Calculated properties

Ge(111) whose top-layer Ge atoms each carry one H, etch step (*Ge)3GeBr + HCl(g) → (*Ge)2GeBrCl + *GeH (HCl breaking the Ge-Ge back bond), surface unit cell of 1.25 nm² | transition-state theory on r²SCAN+rVV10 (remark: this method missed its lab check on barriers) | log10 of the rate of crossing the barrier in s⁻¹ (from the gas at 1 Torr, per free site, 25 °C) -27.8 | log10 of the rate of crossing the barrier in s⁻¹ (from the gas at 1 Torr, per free site, 250 °C) -14.6 | log10 of the rate of crossing the barrier in s⁻¹ (from the gas at 1 Torr, per free site, 600 °C) -7.5 | log10 of the rate constant of crossing the barrier in s⁻¹ (from the adsorbed state, 25 °C) -21.8 | log10 of the rate constant of crossing the barrier in s⁻¹ (from the adsorbed state, 250 °C) -7.4
α-cristobalite SiO2(101) with 4.9 single silanols per nm², etch step (*CH2)SiF(CH3)2 + HCl(g) → *CH3 + SiClF(CH3)2(g) (HCl breaking the last Si-C back bond), 1.63 nm² cell | transition-state theory on HSE06-D3(BJ)//r²SCAN+rVV10 with a CCSD(T) cluster correction (remark: r2SCAN+rVV10 missed its lab check on barriers) | log10 of the rate of crossing the barrier in s⁻¹ (from the gas at 1 Torr, per free site, 25 °C) -26.1 | log10 of the rate of crossing the barrier in s⁻¹ (from the gas at 1 Torr, per free site, 250 °C) -13.9 | log10 of the rate of crossing the barrier in s⁻¹ (from the gas at 1 Torr, per free site, 600 °C) -7.3 | log10 of the rate constant of crossing the barrier in s⁻¹ (from the adsorbed state, 25 °C) -22.3 | log10 of the rate constant of crossing the barrier in s⁻¹ (from the adsorbed state, 250 °C) -7.5 | log10 of the rate constant of crossing the barrier in s⁻¹ (from the adsorbed state, 600 °C) 0.3
Si(110) surface with all other surface sites capped by H, reaction C2H4(g) → C2H4* (addition to dangling bonds; one C atom bonds to each site) at two top atoms that face each other across a trough (bare Si and bare Si), surface cell area 1.25 nm² | transition-state theory on r²SCAN+rVV10 (remark: this method missed its lab check on barriers; the saddle may be that of another motion) | log10 of the rate of crossing the barrier in s⁻¹ (from the gas at 1 Torr, per free site, 400 °C) 4.7 | log10 of the rate of crossing the barrier in s⁻¹ (from the gas at 1 Torr, per free site, 600 °C) 4.2 | log10 of the rate of crossing the barrier in s⁻¹ (from the gas at 1 Torr, per free site, 800 °C) 3.9 | log10 of the rate of crossing the barrier in s⁻¹ (from the gas at 1 Torr, per free site, 1000 °C) 3.8 | log10 of the rate constant of crossing the barrier in s⁻¹ (from the adsorbed state, 400 °C) 9.4 | log10 of the rate constant of crossing the barrier in s⁻¹ (from the adsorbed state, 600 °C) 10.0